Simulation summary

stannite Ag<sub>2</sub>CdSnS<sub>4</sub>; PBEsol; softest optical mode frequency at q = 0 (negative if unstable) 36.61 cm⁻¹
CaAu2Ge2 (I4/mmm); HSE06 (remark: without LO-TO splitting); ω<sub>max</sub>(Γ) 249 cm⁻¹
Pb<sub>4</sub>Cd<sub>2</sub>S<sub>3</sub>Se<sub>3</sub> (C2/m), +2.25% [010] uniaxial strain, lateral dimensions fixed; PBEsol (remark: without LO-TO splitting); ω<sub>max</sub>(Γ) 201 cm⁻¹
nickel germanate (Fd-3m), pressure: 16 GPa; HSE12s; maximum local spin moment 1.776 Bohr magnetons; vs observed: Ni2GeO4 (spinel, Fd-3m) at ambient pressure: ordered moment = 2.2 μB (for Ni, neutron diffraction)
Cs2Li4BiSb (Pmm2); r2SCAN+D4 (remark: doubtful); mean high-frequency relative permittivity 6.035; direction-averaged n(0) 2.457
Co3Al2Ge (Cmmm); r2SCAN; electronic density of states near the Fermi level (within about 0.2 eV) 0.315 states/eV per atom; spin polarization near the Fermi level 41.18 %; maximum local spin moment 0.681 Bohr magnetons
YRhC<sub>2</sub> (Amm2), +2% [010] uniaxial strain, lateral dimensions fixed; r2SCAN; softest optical mode frequency at q = 0 (negative if unstable) 144.2 cm⁻¹
MgVO<sub>3</sub> (Cmcm), biaxial ε<sub>∥</sub> = +0.8%, (100) plane; PBEsol; computed band gap E<sub>g</sub> 0.97 eV